When Pd4PtIn (Cmmm) is calculated with r²SCAN, the indium 5p occupation number per atom is 2.0 and the DOS-weighted average of E − E_F over occupied In 5p states is -4.02 eV.

We ran r²SCAN+rVV10 on C14H14N2O (P-1) and found that its carbon 2p occupation number per atom is 2.7, its mean energy of the filled carbon 2p states measured from the valence band edge is -5.36 eV, its hydrogen 1s occupation number per atom is 0.7, its mean energy of the filled hydrogen 1s states measured from the valence band edge is -5.65 eV, its oxygen 2p occupation number per atom is 4.6 and its mean energy of the filled oxygen 2p states measured from the valence band edge is -3.65 eV.

When CeFe2TiO6 (P21/c, monoclinic) is calculated with r²SCAN+U, the titanium 3d occupation number per atom is 1.9, the mean energy of the filled titanium 3d states measured from the valence band edge is -4.39 eV, the oxygen 2p occupation number per atom is 4.9 and the mean energy of the filled oxygen 2p states measured from the valence band edge is -3.57 eV.

When Mg4Ag3Au (R-3m, rhombohedral) is calculated with r²SCAN, the silver 4d occupation number per atom is 9.9, the DOS-weighted average of E − E_F over occupied Ag 4d states is -5.41 eV, the gold 5d occupation number per atom is 9.8 and the DOS-weighted average of E − E_F over occupied Au 5d states is -5.08 eV.

We ran r²SCAN+rVV10 on indium bismuthide (P4/nmm, tetragonal) and found that its indium 5s occupation number per atom is 1.3, its DOS-weighted average of E − E_F over occupied In 5s states is -4.76 eV, its indium 5p occupation number per atom is 1.7, its bismuth 6s occupation number per atom is 1.8, its DOS-weighted average of E − E_F over occupied Bi 6s states is -10.40 eV and its bismuth 6p occupation number per atom is 3.1.

We ran r²SCAN on Sc4AlSnN2 (P-6m2, hexagonal) and found that its tin 5p occupation number per atom is 2.9, its DOS-weighted average of E − E_F over occupied Sn 5p states is -3.00 eV, its nitrogen 2p occupation number per atom is 4.2 and its DOS-weighted average of E − E_F over occupied N 2p states is -4.16 eV.

We ran r²SCAN on Ca2Pt3GaAl4 (P-4m2, tetragonal) and found that its aluminum 3p occupation number per atom is 2.3 and its DOS-weighted average of E − E_F over occupied Al 3p states is -3.46 eV.

When ScTiPt2Cu2Al2 (P-4m2) is calculated with r²SCAN, the scandium 3d occupation number per atom is 2.0, the DOS-weighted average of E − E_F over occupied Sc 3d states is -2.74 eV, the titanium 3d occupation number per atom is 2.9, the DOS-weighted average of E − E_F over occupied Ti 3d states is -2.42 eV, the platinum 5d occupation number per atom is 9.0 and the DOS-weighted average of E − E_F over occupied Pt 5d states is -4.24 eV.

When AcPaNi2Si2 (P-3m1) is calculated with r²SCAN, the protactinium 5f occupation number per atom is 1.6, the DOS-weighted average of E − E_F over occupied Pa 5f states is -1.33 eV, the nickel 3d occupation number per atom is 8.8, the DOS-weighted average of E − E_F over occupied Ni 3d states is -2.10 eV, the silicon 3p occupation number per atom is 2.9 and the DOS-weighted average of E − E_F over occupied Si 3p states is -2.57 eV.

When Nb2VSn (P42/mmc, tetragonal) is calculated with r²SCAN, the niobium 4d occupation number per atom is 4.4, the DOS-weighted average of E − E_F over occupied Nb 4d states is -1.95 eV, the vanadium 3d occupation number per atom is 3.9, the DOS-weighted average of E − E_F over occupied V 3d states is -1.29 eV, the tin 5s occupation number per atom is 1.2 and the DOS-weighted average of E − E_F over occupied Sn 5s states is -8.43 eV.

We ran r²SCAN on CeZrGe2O8 (I-4m2) and found that its germanium 4s occupation number per atom is 0.5, its mean energy of the filled germanium 4s states measured from the valence band edge is -6.61 eV, its germanium 4p occupation number per atom is 0.9, its mean energy of the filled germanium 4p states measured from the valence band edge is -3.69 eV, its oxygen 2p occupation number per atom is 4.9 and its mean energy of the filled oxygen 2p states measured from the valence band edge is -2.00 eV.

We ran r²SCAN on Pt6InSn (P4/mmm, tetragonal) and found that its platinum 5d occupation number per atom is 9.0, its DOS-weighted average of E − E_F over occupied Pt 5d states is -3.21 eV, its indium 5s occupation number per atom is 1.2, its DOS-weighted average of E − E_F over occupied In 5s states is -6.23 eV, its indium 5p occupation number per atom is 2.1 and its DOS-weighted average of E − E_F over occupied In 5p states is -4.74 eV.

We ran r²SCAN on VRuRh (P3m1, trigonal) and found that its vanadium 3d occupation number per atom is 3.8, its DOS-weighted average of E − E_F over occupied V 3d states is -2.42 eV, its ruthenium 4d occupation number per atom is 7.3, its DOS-weighted average of E − E_F over occupied Ru 4d states is -2.97 eV, its rhodium 4d occupation number per atom is 8.2 and its DOS-weighted average of E − E_F over occupied Rh 4d states is -3.34 eV.

When Nd3OsO7 (Cmcm, orthorhombic) is calculated with r²SCAN, the neodymium 5d occupation number per atom is 1.2, the mean energy of the filled neodymium 5d states measured from the valence band edge is -3.32 eV, the osmium 5d occupation number per atom is 5.3, the mean energy of the filled osmium 5d states measured from the valence band edge is -4.23 eV, the oxygen 2p occupation number per atom is 4.9 and the mean energy of the filled oxygen 2p states measured from the valence band edge is -3.05 eV.

When potassium dihydrogen phosphate (Cc, monoclinic) is calculated with r²SCAN, the potassium 3p occupation number per atom is 6.0, the mean energy of the filled potassium 3p states measured from the valence band edge is -10.75 eV, the hydrogen 1s occupation number per atom is 0.4, the mean energy of the filled hydrogen 1s states measured from the valence band edge is -7.33 eV, the phosphorus 3p occupation number per atom is 1.1 and the mean energy of the filled phosphorus 3p states measured from the valence band edge is -4.89 eV.

We ran r²SCAN on Sc3Pd2Ag4 (C2/c, monoclinic) and found that its scandium 3d occupation number per atom is 1.8, its DOS-weighted average of E − E_F over occupied Sc 3d states is -2.31 eV, its palladium 4d occupation number per atom is 9.4, its DOS-weighted average of E − E_F over occupied Pd 4d states is -3.35 eV, its silver 4d occupation number per atom is 9.8 and its DOS-weighted average of E − E_F over occupied Ag 4d states is -5.49 eV.